Computed values

We ran DFT-r2SCAN on manganese rhodium germanide (MnRh<sub>3</sub>Ge<sub>2</sub>) (space group P6<sub>3</sub>/mmc, #194) and found that its V/N is 14.5 Å^3/atom.
When LuY5S6 (space group C2/m) is calculated with DFT-r2SCAN, the V/N is 20.8 Å^3/atom.